{"compound": "HgAs2", "space_group": "#33", "method": "DFT-PBEsol", "harmonic average of the effective mass of holes over crystal directions [m_e]": 0.475, "G_VRH [GPa]": 20.44, "E_Hill [GPa]": 53.83, "largest normal-mode wavenumber at the simulation cell's Brillouin-zone center [cm⁻¹]": 256.7, "Poisson's ratio ν_H in the Hill approximation": 0.317, "longitudinal acoustic velocity (polycrystalline average) [km/s]": 3.256}
{"compound": "KHI2", "space_group": "#140", "method": "r²SCAN+D4", "static dielectric constant ε_0": 9.4}